| crystal | case | theory | remark | result |
|---|---|---|---|---|
| otherwise H-covered 3C-SiC(001)-2×1 | reaction H(g) + CH3* → CH2* + H2(g) (abstraction by a radical) at a surface Si atom, a neighbouring Si bears H, 1.52 nm² cell | rev-vdW-DF2//r2SCAN+rVV10 | r2SCAN+rVV10 missed its lab check on barriers; a lower path may exist | saddle-point energy relative to the separated reactants 0.06 eV; reverse reaction barrier relative to the adsorbed product state 0.55 eV |
| Ge(100)-(2×1), with one H on each dimer atom, after replacing 0.8 H per nm² by F | 1.28 nm² cell | rev-vdW-DF2//r2SCAN+rVV10 | r2SCAN+rVV10 missed its lab check on level shifts | vacuum-level shift ΔE_vac from the unmodified surface, with the slab-interior potential as reference 0.28 eV |
| amorphous oxide of In and Ga in the atomic ratio 1:5 | Ga atom (bonded to 5 O; 2.34 Å from the defect) at interstitial H (charge +1; as a hydroxyl; nearest metals Ga at 2.3 Å, Ga at 2.5 Å, Ga at 2.7 Å, In at 2.9 Å and In at 3.1 Å) | r²SCAN | such values missed their lab check; a learned potential made the glass | gallium-71 quadrupolar coupling C_Q -11.6 MHz; η (EFG) 0.85 |
| surface reaction Al(CH3)3(ads) + WOF4(ads) → Al(CH3)3F(ads) + WOF3(ads) on W(110) | - | optB88-vdW//rev-vdW-DF2 | the same calculation in rev-vdW-DF2 missed its lab check; further bonds break past the saddle | E_act vs. separately adsorbed reactants 0.13 eV |
| reaction MoF5(g) + 13/4 SiH3N(CH3)2(g) → MoSi2(s) + 5/4 SiF4(g) + 13/4 HN(CH3)2(g) + 13/4 H2(g) | - | CCSD(T) with measured sublimation enthalpies and rev-vdW-DF2's formation energy of the solid | - | reaction enthalpy at 298 K -8.81 eV |
| monoclinic HfO2(010) sandwiched between TiN(001) electrodes | O atom (bonded to 1 Si at 1.68 Å and 2 Hf at 2.15 to 2.31 Å; bonded to the added Si; 2.1 Å into the monoclinic HfO2(010) from the electrode's outer plane) at Si on Ti's site (0.5 Å outside the electrode's outer plane) in a stack | PBEsol ΔSCF on r2SCAN geometries | atoms' shifts narrowly missed their lab check; one small model of the interface; the stack has a lower, rebuilt form | XPS binding-energy shift of O 1s from the same atom's defect-free value 1.00 eV; initial-state contribution to the O 1s core-level shift relative to the same atom without the defect 0.51 eV; screening part of the defect-induced O 1s core-level shift (same atom, with vs. without the defect) 0.49 eV |
| CdF2(111) surface | ligand transfer F* + BCl3 → Cl* + BFCl2, which hands Cl to a top Cd atom (originally bonded to 7 F), lateral cell area of 1.50 nm² | RPBE//r2SCAN+rVV10 | not checked against measurements | pre-reaction adsorption energy, negative for a bound state -0.06 eV; net reaction energy including product desorption, relative to the separated reactants -1.07 eV; reaction energy from the separated reactants to the adsorbed products, before desorption -0.78 eV; E_des(product) -0.29 eV |
| Sr- and Ta-codoped o-Hf0.5Zr0.5O2 (Pca2₁), Sr at 3.12% and Ta at 6.25% of the cation sublattice | zero pressure, single Zr15Hf14Ta2SrO64 SQS realization, uniform (no nucleation or domain walls) switching via Pbcm with through-plane O displacement past the cations | r²SCAN | the same calculation in r2SCAN+rVV10 missed its lab check; real films switch at far lower fields | ideal coercive field from the steepest point of the switching energy profile, forward 16.7 MV/cm; intrinsic coercive field from max. dE/dP along the path, backward switching 17.7 MV/cm |